crystal & symmetry & case & theory & remark & result \\
\hline
Al(CH3)F(ads) on Al3Ti(110) with Al termination & - & - & rev-vdW-DF2 & this method missed its lab check & formation energy (against Al(s), CH4(g), HF(g) and H2(g)) -1.93 eV \\
wurtzite BeO & P63mc & averaged over directions & HSE06 (partly with r2SCAN force constants) + Boltzmann transport (3- and 4-phonon and isotope scattering) & not checked against measurements & lattice thermal conductivity at 300 K (free paths limited by boundaries to 20 nm) 56.8 W/(m K); lattice thermal conductivity at 300 K (free paths limited by boundaries to 100 nm) 162 W/(m K); lattice thermal conductivity at 300 K (free paths limited by boundaries to 1000 nm) 313 W/(m K) \\
HF-induced splitting of the Si–N bond in a water-solvated silicon nitride cluster (Si(NH2)2F-NHSiH3) & - & extra explicit waters: 3, etchant: 1 M, mechanism: associative & ωB97M-V/SMD//B3LYP-D4 & this method missed its lab check & Gibbs energy of the reactant complex relative to the separated reactants (25 °C) 20.2 kJ/mol; Gibbs energy of the first transition state relative to the separated reactants (Si-F forms, 25 °C) 25.1 kJ/mol; Gibbs energy of the first intermediate relative to the separated reactants (adduct, 25 °C) -48.6 kJ/mol; Gibbs energy of the second transition state relative to the separated reactants (Si-O forms, 25 °C) 6.2 kJ/mol; Gibbs energy of the second intermediate relative to the separated reactants (adduct, 25 °C) 2.9 kJ/mol; Gibbs energy of the third transition state relative to the separated reactants (3 H transfers, 25 °C) 7.1 kJ/mol \\
β-Si3N4(0001) with 6.0 NH2 and 6.0 NH per nm² & - & surface N atom (bonded to 2 H and Si, and to Al of the adsorbate; donating an H bond to N; level with the adsorbate-free surface's top heavy atom; one of 2 alike) beside the adsorbed product of the step N-H* + AlMe2(OiPr) → N-AlMe(OiPr)* + CH4, coverage 0.67 per nm² & r2SCAN on r2SCAN+rVV10 geometries & the product may have lower forms & Bader charge of N (ground state) -1.64 e; Bader charge of N (with the core hole, counting its charge) -1.46 e; range of the initial-state N 1s shifts over the like atoms (highest less lowest) 0.21 eV \\
bare Co(0001) & - & O atom (bonded to H and C, and to Co of the surface) of intact adsorbed EtOH, coverage 1.19 per nm² & PBEsol ΔSCF on r2SCAN+rVV10 geometries & - & core-level O 1s binding energy (from the Fermi level, calibrated to one measured line) 533.08 eV \\
bare Cu(100) & - & ordered monolayer of the thiol C6H6S (R-SH → RS* + ½ H2, R = phenyl) & optB88-vdW on rev-vdW-DF2 geometries & this kind of calculation missed its lab check; without the metal adatoms that real thiolates bind & packing density with the lowest energy per molecule (out of 3.94, 4.51 and 5.26) 3.94 molecules/nm² \\
amorphous In-Ga-Zn oxide (In:Ga:Zn = 4:1:1) & - & Ga atom (bonded to 5 O; 3.35 Å from the defect) at interstitial H (charge -1; as H on metal; nearest metals In at 1.8 Å, Zn at 2.1 Å, In at 2.6 Å, Zn at 2.8 Å and In at 3.0 Å) & r²SCAN & not checked against measurements; a learned potential made the glass; usually not the lowest form at this charge; without the cell's charged background, about 0.2 eV higher per unit of positive charge; with the core hole its sign may differ & initial-state Ga 1s binding-energy shift (relative to its element's mean in the defect-free film) 0.23 eV; initial-state Ga 1s binding-energy shift (relative to the same atom without the defect) 0.12 eV \\
adsorbate-free Ru(0001) & - & surface Ru atom (bonded to 9 Ru, and to Cl and Si of the adsorbate; level with the adsorbate-free surface's top heavy atom) beside reacted SiH2Cl2 (split into Cl2Si (on Ru) and 2 × H (on Ru)), at a coverage of 0.99/nm² & r2SCAN ΔSCF on r2SCAN+rVV10 geometries & its lab check passed, but had no case like this; other products may be lower & core-level Ru 3d5/2 binding energy (from the Fermi level, calibrated to one measured line) 279.76 eV; core-level Ru 3d5/2 binding-energy shift (relative to the substrate's own line) -0.24 eV; initial-state part of the Ru 3d5/2 shift (relative to the substrate's own line) -0.19 eV; final-state (screening) part of the Ru 3d5/2 shift (relative to the substrate's own line) -0.05 eV \\
gaseous P(SH) & - & name: (sulfanyl)phosphorus & ωB97M-V//ωB97X-D3(BJ) & a ground state's spin is unsure & change in the cation's energy on relaxing from the neutral's geometry -0.15 eV; change in the anion's energy on relaxing from the neutral's geometry -0.07 eV \\
amorphous HfO2 bearing 6.7 OH groups per square nanometer & - & Sn atom (in C8H25N4Sn; bonded to 4 N, and to 2 O of the surface) of reacted Sn(NMe2)4 (turned into C8H25N4Sn (with H from the slab, on Hf and O)), at a coverage of 0.84/nm² & HSE06 ΔSCF on r2SCAN+rVV10 geometries & its lab check passed, but had no case like this; one small patch, and a learned potential made the glass; its calibration, in a metal, may not carry over; other products may be lower & core-level Sn 3d5/2 binding energy (from the vacuum level of the adsorbate-free surface, calibrated to one measured line) 491.31 eV \\
Al(CH3CH(CH2)CH3)2(N(CH3)2) adsorbed on Al/Sc-terminated Al3Sc(111) & - & - & rev-vdW-DF2 & this method missed its lab check & adsorption energy (negative if bound) -2.01 eV; formation energy (against Al(s), CH4(g), NH3(g) and H2(g)) 4.72 eV \\
electron-impact fragmentation of CoF2 gas into the cation CoF⁺ and the atomic anion F⁻ & - & - & r2SCAN-D4//ωB97X-D3(BJ) & not checked against measurements & thermochemical threshold energy at 0 K 10.83 eV \\
reaction Si2* → 2 Si* on Si-terminated NiSi2(111) & - & - & harmonic transition-state theory on rev-vdW-DF2 & this method missed its lab check on barriers & log10 of the backward rate constant in s⁻¹ (300 °C, per site at unit coverages) 5.4 \\
Rh & Fm-3m & (111) cleavage through a layer of interstitial N, N areal density 4.0 nm⁻², i.e. 1 per 4 in-plane primitive cells, uncharged cell, interlayer spacing 2.19 Å at the cut & PBEsol on rescaled r2SCAN geometries & not checked against measurements; may be of another magnetic state & change in the relaxed work of separation per N atom (its segregation energy from the crystal to the new surface, negative if it embrittles) -2.17 eV; relative change in the relaxed work of separation (from the pure crystal's) -28.6 %; relaxed work of separation (both faces together) 3.50 J/m² \\
wurtzite-structure AlN containing 8.33 at.% beryllium and 8.33 at.% zirconium relative to total cations & - & fully relaxed, single Al40Be4Zr4N48 SQS & HSE06 & not checked against measurements & lattice constant a 3.137 Å; lattice constant c 4.942 Å \\
SrNi4Sn2 & I4/mcm & crystal structure from r2SCAN & HSE06 + Boltzmann transport with a constant relaxation time & the same calculation in r2SCAN missed its lab check on Hall coefficients for a constant mean free path & ordinary weak-field Hall coefficient at 295 K (negative if electron-like) (field along a) -1.22 ×10⁻¹⁰ m³/C; ordinary weak-field Hall coefficient at 295 K (negative if electron-like) (field along c) -1.49 ×10⁻¹⁰ m³/C; ordinary weak-field Hall coefficient at 295 K (negative if electron-like) (averaged over directions) -1.31 ×10⁻¹⁰ m³/C \\
perovskite (SrTiO3)_8 containing 1 Ti-site In and 1 O-site F & - & most favorable arrangement found, P1 symmetry, no external stress & r2SCAN+rVV10 & not checked against measurements & largest displacement of O from its ideal site 0.44 Å; largest displacement of F from its ideal site 0.44 Å \\
Cu(acac)2 adsorbed on Al-terminated θ-CuAl2(001) precovered with 5.5 C2H5 per nm² & - & 1.83 nm² cell, acac: acetylacetonate & rev-vdW-DF2 & this method missed its lab check on clean surfaces; the surface itself rearranges; it may split as it lands; a bond is so stretched that an adsorbate may be little more than its pieces; it binds differently on the clean surface & change in adsorption energy from the clean surface (positive if weaker) 3.60 eV \\
amorphous SiO2 with 4.1 OH per nm² & - & band of the antisymmetric Si-C stretch of CH3 bonded to Si (mixed with the skeletal bend at Si bonded to two C and two O; rock of CH3 bonded to Si; one mode per cell) at the reacting site after the step O-H* + O-SiMe2(NMe2)* → (O)2SiMe2* + HNMe2 (earlier: SiMe2(NMe2)2 binds at O-H and loses NMe2 as HNMe2), 1.5 nm² cell & rev-vdW-DF2 & such values missed their lab check in r2SCAN+rVV10; one small patch, and a learned potential made the glass; the product may have lower forms & harmonic wavenumber 806 cm-1 \\
Si(100)-(2×1), with one F on each dimer atom & - & etch step (*Si)SiF3 + Cl2(g) → *SiCl + SiClF3(g) (Cl2 breaking the last Si-Si back bond; once the site has reacted with 2 F2), 1.18 nm² cell & r2SCAN+rVV10 & may include the relief of strain in an etched pit & zero-point correction to the reaction energy (from the separated reactants to the separated products) 0.02 eV \\
OAc⁻ + Rh(OAc) fragmentation channel in DEA to gaseous Rh(OAc)2 & - & - & PBE0-D3(BJ)//ωB97X-D3(BJ) & not checked against measurements & thermochemical threshold energy at 0 K 0.90 eV \\
surface dissociation step SiClI2* + * → SiClI* + I* on Co/Si-terminated CoSi(100) & - & - & harmonic transition-state theory on r2SCAN+rVV10//rev-vdW-DF2 & the same calculation in rev-vdW-DF2 missed its lab check on barriers; the slab's lower magnetic state isn't used & log10 of the forward rate constant in s⁻¹ (200 °C) 10.2; log10 of the forward rate constant in s⁻¹ (300 °C) 10.6; log10 of the forward rate constant in s⁻¹ (400 °C) 10.9; log10 of the backward rate constant in s⁻¹ (300 °C, per site at unit coverages) 9.0 \\
HfO2/SiO2/strained-Si0.75Ge0.25(001) stack (Si in-plane lattice parameter) & - & O atom (bonded to 2 Si at 1.65 to 1.66 Å with an angle of 139°; 2.6 Å from the defect's centre; 2.9 Å into the amorphous SiO2 from the Si0.75Ge0.25/SiO2 interface at the channel's upper face) at an O vacancy (charge 0; 2.2 Å into the amorphous SiO2 from the Si0.75Ge0.25/SiO2 interface at the channel's upper face) in a stack & r2SCAN ΔSCF on HSE06 geometries & atoms' shifts narrowly missed their lab check; one small model of the interface; the alloy is an ordered stand-in & core-level O 1s binding-energy shift (relative to the mean line inside the amorphous SiO2 on the channel's upper face without the defect) -0.39 eV \\
the gas-phase ion-pair formation e⁻ + GaMeBr → GaBr⁻ + CH3⁺ + e⁻ & - & - & ωB97M-V//ωB97X-D3(BJ) & not checked against measurements & thermochemical threshold energy at 0 K 10.29 eV \\